Computed values

When TaB(111) on Pr2O2S(0001), fit 2 is calculated with r2SCAN+rVV10 (remark: this method failed a lab check: work of separation), the interfacial work of separation is 2.09 J m⁻².